Computed values

crystal & space group & case & method & result \\
\hline
Al3Pd4La2Ca & #115 & - & r²SCAN & mean atoms-in-molecules (AIM) charge on Ca 1.25 e; mean atoms-in-molecules (AIM) charge on La 1.54 e; mean atoms-in-molecules (AIM) charge on Pd -1.88 e; mean atoms-in-molecules (AIM) charge on Al 1.07 e \\
CdCa2SrBr8 & #10 & - & r2SCAN+rVV10 & mean Sr Bader volume 19.4 Å^3; mean Ca Bader volume 13.9 Å^3; mean Cd Bader volume 17.2 Å^3; mean Br Bader volume 40.1 Å^3 \\
Sn2Rh3Mg2 & #166 & tin-119 Mössbauer spectra & r²SCAN & chemical isomer shift of tin relative to SnO2 or CaSnO3 1.51 mm/s; Sn quadrupole splitting -1.19 mm/s; principal component of the electric field gradient at the tin site 14.4 ×10²¹ V/m²; quadrupole asymmetry parameter for tin 0.00 \\
Ru2NbY & #123 & - & r²SCAN & nearest-neighbour bond length d(Nb–Ru) 2.72 Å; nearest-neighbour bond length d(Y–Ru) 2.97 Å \\